First-principles data

With hybrid DFT (HSE06), we obtain for Mg2CaSr3Se6 (space group C2) (remark: doubtful: it includes the strain energy of another functional's geometry) an enthalpy of mixing ΔH_mix from the Immm end members Ca2MgSe3 and Sr2MgSe3 of 4.175 meV per atom. Calculations on Mg2Ca3SrSe6 (space group C2) with AM05 (remark: doubtful: the cell and its end members may not have kept one structure) yield an enthalpy of mixing ΔH_mix from the Immm end members Ca2MgSe3 and Sr2MgSe3 of 4.946 meV per atom.